{"formula": "4H-CSi", "case": "B–Mg complex (B_C–Mg_Si), most stable geometry for each charge state", "xc": "r2SCAN", "remark": "not checked against measurements", "defect relaxation volume in charge state -1 at E_F = E_VBM [Å³]": 11.5, "relaxation volume for q = -1, E_F at the CBM [Å³]": 11.1, "dE_f/dε_∥ ((001) biaxial strain, tension positive, charge state -1, E_F = E_VBM) [meV/%]": -214, "lowest slope of formation energy vs. tensile strain among defect orientations, uniaxial stress along [100], charge -1, Fermi level at the valence band maximum [meV/%]": -162, "max ∂E_form/∂ε for [100] uniaxial stress, tension positive, maximum taken over orientations, charge state q = -1, ε_F = VBM [meV/%]": -47}
{"formula": "CH2CCC adsorbed on Co/Si-terminated CoSi2(110)", "xc": "optB88-vdW//rev-vdW-DF2", "remark": "the same calculation in rev-vdW-DF2 missed its lab check", "ΔE_f [CH4(g)/H2(g) reference] [eV]": 5.50}
{"formula": "C at an interstitial site near the interface between (0001)-oriented 4H-SiC and its Al2O3 overlayer", "case": "3.6 Å into the 4H-SiC from interface 2, the C face, (000-1), of 4H-SiC against Al2O3, bonded to 1 C + 3 Si at charge +2, bonded to 1 C + 3 Si at charge -2", "xc": "HSE06", "remark": "one site in one model; a metastable level; includes a wider rearrangement of the stack; not converged with the cell's size; this method missed its lab check", "defect level (+1/0) above E_V of a-Al2O3 [eV]": 3.39, "depth of the (+1/0) defect level below the conduction band edge of amorphous Al2O3 [eV]": 2.05}
{"formula": "abstraction reaction Al(C2H5)3 + O → Al(C2H4)(C2H5)2 + OH in the gas phase", "xc": "PBE0-D3(BJ)//ωB97X-D3(BJ)", "remark": "the same calculation in ωB97M-V missed its lab check on activation energies; the saddle lies below the separated products", "enthalpy of activation at 298 K (triplet pathway, from separated reactants) [kJ/mol]": -174.8}
{"formula": "atomic Si on a single SnS2 sheet (1T polytype, isolated adatom)", "xc": "PBEsol", "remark": "the same calculation in r2SCAN+rVV10 missed its lab check on barriers", "minimum activation energy for surface diffusion by hopping [eV]": 0.424}
{"formula": "interstitial H atom near the interface of a Si4O5N2 layer on Si(001)", "case": "distance to interface 1 = 0.0 Å, in a-Si4O5N2, CN(Si) = 1 at q = +1, CN(Si) = 1 at q = -1", "xc": "HSE06", "remark": "one site in one model; its rebonding leaves an atom further out short of a bond", "net spin magnetic moment in charge state 0 [μ_B]": 1, "nearest-neighbour distance of the H atom (H–Si), q = 0 [Å]": 1.473, "intrinsic atomic orbital (IAO) partial charge of H in charge state 0 [e]": -0.11, "largest Hirshfeld atomic magnetic moment, on Si, in charge state 0 [μ_B]": 0.48}
{"formula": "amorphous 4:1:1 indium-gallium-zinc oxide", "case": "In atom (neighbours O at 2.08, 2.08, 2.12, 2.13 and 2.34 Å; nearest metal In at 2.94 Å; 2.32 Å from the defect) at an O vacancy (charge +2; the missing O was bonded to 3 In; nearest metals In at 2.3 Å, In at 2.4 Å, In at 2.8 Å, In at 3.6 Å and In at 3.6 Å)", "xc": "LAK on r2SCAN geometries", "remark": "such values missed their lab check, which had only other elements; a learned potential made the glass; includes a lasting rearrangement of the glass", "quadrupole coupling constant C_Q of ¹¹⁵In [MHz]": 273, "quadrupolar asymmetry parameter η_Q": 0.06}
{"formula": "diffusion of the interstitial N along the coincidence interface of Al-terminated θ-CuAl2(001) with N-terminated WC-type TaN(0001)", "case": "3:15 surface unit cells, twist angle 15°, in-plane strain in TaN of 0.1% and -3.7%", "xc": "RPBE", "remark": "the same calculation in r2SCAN missed its lab check; an idealized interface; some host atoms leave their sites in the lowest form", "diffusion barrier along [010] [eV]": 1.55, "diffusion barrier along [-100] [eV]": 1.55, "lowest-direction migration energy relative to bulk [eV]": 0.05, "migration barrier in the easiest direction minus the bulk's, plus the segregation energy [eV]": -0.16}
{"formula": "gaseous NbI3", "case": "name: niobium triiodide", "xc": "G0W0@ωB97X-D3(BJ)//ωB97X-D3(BJ)", "remark": "not checked against measurements", "ionization energy of occupied level 13, counted from the highest, degenerate levels grouped [eV]": 21.3}
{"formula": "rutile O2Sn", "sg": "P42/mnm", "case": "Bi-on-Sn substitution (Bi_Sn), M_tot = 0 μ_B at q = +1, M_tot = 1 μ_B at q = 0", "xc": "DD-r2SCAN", "remark": "such barriers missed their lab check, and real ones can be far lower", "classical hole capture barrier at charge 0 from the configuration coordinate diagram [eV]": 0.98}
{"formula": "m-HfO2", "case": "Br-on-O substitution (Br_O), charge 0, spin 1/2, on the O site with 3 Hf at a mean 2.08 Å, about C1 symmetry, nucleus: Hf with 7 O at 2.05 to 2.24 Å, 3.47 Å from the atom with the most spin", "xc": "HSE06", "net unpaired spin inside the atomic Voronoi polyhedron [electrons]": 0.011, "N_d↑ − N_d↓ in the atom's PAW sphere [electrons]": 0.011}
{"formula": "I/Si(100)-(2×1) with I-Si-Si-I dimers", "case": "etch step (*Si)2(*SiI)SiI + HF(g) → (*Si)2SiIF + *SiHI (HF breaking the Si-Si dimer bond), A_cell = 1.18 nm²", "xc": "transition-state theory on HSE06-D3(BJ)//r2SCAN+rVV10", "remark": "r2SCAN+rVV10 missed its lab check on barriers; a higher saddle may lie on the way; a lower path may exist; includes the strain of a crowded layer", "log₁₀ of the barrier-crossing rate (s⁻¹ per free site) from the gas phase at 25 °C and 1 Torr": -34.7, "log₁₀ of the barrier-crossing rate (s⁻¹ per free site) from the gas phase at 250 °C and 1 Torr": -18.6, "log₁₀ of the barrier-crossing rate (s⁻¹ per free site) from the gas phase at 600 °C and 1 Torr": -9.8, "decadic logarithm of the barrier-crossing rate constant in s⁻¹ from the adsorbed state at 25 °C": -29.3, "decadic logarithm of the barrier-crossing rate constant in s⁻¹ from the adsorbed state at 250 °C": -11.9}
{"formula": "ordered Ga0.5Al0.5Sb", "sg": "P-4m2", "case": "Ag-on-Ga substitution (Ag_Ga), atomically ordered alloy", "xc": "DD-RSH-CAM", "highest thermodynamically stable charge state [e]": 0.00, "lowest thermodynamically stable charge state [e]": -2}
{"formula": "theta-Al2O3", "sg": "C2/m", "case": "Ar migration by the interstitial mechanism, path: the lowest for long-range travel along one line, charge 0", "xc": "r2SCAN", "remark": "not checked against measurements", "lowest principal component of the activation elastic dipole tensor, transition state minus the orientation average of the ground state (positive if the crystal expands) [eV]": -5.8, "intermediate principal value of the saddle-point elastic dipole tensor relative to the orientation-averaged ground state (positive = expansive) [eV]": -0.2, "highest principal value of the activation elastic dipole tensor (saddle point minus orientation-averaged ground state, positive for expansion) [eV]": 7.3}
{"formula": "anatase (O2Ti)", "case": "Mn-on-Ti substitution (Mn_Ti), charge +1, spin 2, about Cs symmetry, nucleus: O with 1 Mn at 1.88 Å and 2 Ti at 1.95 to 2.02 Å, 1.88 Å from the atom with the most spin, mean of 2 alike", "xc": "r2SCAN on HSE06 geometries", "remark": "a lower, rearranged state exists; a state with opposed spins is lower; the ground state is unsure; in a test radical the isotropic part was over 25% off the all-electron value", "¹⁷O isotropic hyperfine coupling constant [MHz]": -5.29, "¹⁷O dipolar hyperfine coupling T (A∥ = a_iso + 2T) [MHz]": -4.15}
{"formula": "alpha-Ga2O3", "sg": "R-3c", "case": "Cu-on-Ga substitution (Cu_Ga), neutral charge state, spin moment 2 μ_B, orientationally averaged", "xc": "PBEsol (partly with r2SCAN force constants) + T-matrix and Boltzmann transport", "remark": "the same calculation in r2SCAN missed its lab check; leaves out scattering by the defect's spin or reorientation", "n_defect for a 10% reduction in κ_L at 300 K [cm^-3]": 8.4e+20}
{"formula": "Ge(100)-(2×1), with one H on each dimer atom, after replacing 3.1 H per nm² by Cl", "case": "removal of one surface atom as GeCl2(g), 1.28 nm² cell", "xc": "rev-vdW-DF2//r2SCAN+rVV10", "remark": "not checked against measurements; an upper bound", "removal energy at the easiest site found, with any ligands taken from the surface [eV]": 3.25}
{"formula": "HBr-adsorbed bixbyite Y2O3(111) (0.5 HBr/nm², initially bare)", "case": "1.94 nm² slab cell", "xc": "rev-vdW-DF2//r2SCAN+rVV10", "E_vac(modified) − E_vac(unmodified), each relative to the potential deep in the slab [eV]": 0.08}
{"formula": "amorphous 2:3:1 indium-gallium-zinc oxide", "case": "O atom (bonded to 1 In, 2 Ga and 1 Zn at 1.89 to 2.13 Å), no defects, quench #5", "xc": "r2SCAN", "remark": "such values missed their lab check; a learned potential made the glass", "¹⁷O quadrupolar coupling constant C_Q [MHz]": -2.12, "quadrupolar asymmetry parameter η_Q": 0.56}
{"formula": "RhSi", "sg": "Pnma", "case": "interstitial Fe", "xc": "PBEsol on r2SCAN geometries", "remark": "not checked against measurements", "solution energy of Fe relative to bulk Fe [eV]": 2.18}
{"formula": "reaction Hf(CH3)(Cp)* → Hf(Cp)* + CH3* on Si-terminated HfSi(210) (axes b < c < a)", "xc": "r2SCAN+rVV10//rev-vdW-DF2", "remark": "this method puts whole depositions too far uphill", "ΔE_r (each adsorbed species calculated separately) [eV]": 1.12}
{"formula": "wurtzite AlN", "sg": "P63mc", "case": "Mg on Al's site next to a vacancy of N, charge -1, spin 1/2, about Cs symmetry, nucleus: Al with 4 N at 1.88 to 1.89 Å, 3.04 Å from the atom with the most spin", "xc": "DD-PBE0 on HSE06 geometries", "net unpaired spin inside the atomic Voronoi polyhedron [electrons]": 0.009}
{"formula": "amorphous 1:3:2 indium-gallium-zinc oxide", "case": "O atom (neighbours Ga at 1.84 Å (which has 4 O), Ga at 1.87 Å (4 O), In at 2.15 Å (5 O)), defect-free quenched configuration #6, spectral broadening 1 eV, measured ZnO peak used as the energy calibration standard", "xc": "r2SCAN with half a core hole", "remark": "not checked against measurements; a learned potential made the glass", "O K-edge absorption cross section at the 1st of 2 peaks [Mb]": 0.94, "O K-edge absorption cross section at the 2nd of 2 peaks [Mb]": 1.31}
{"formula": "ordered Hf0.5Zr0.5O2", "sg": "Pc", "case": "Ga–Y complex (Ga_Hf–Y_Hf), polar orthorhombic phase, Hf and Zr in alternate (001) planes, charge -1, spin 1/2, about C1 symmetry, nucleus: O with 1 Zr at 2.06 Å, 1 Hf at 2.10 Å and 1 Y at 2.15 Å, 2.92 Å from the atom with the most spin", "xc": "HSE06", "remark": "a lower, rearranged state exists", "p-orbital spin population in the atom's PAW sphere [electrons]": 0.018}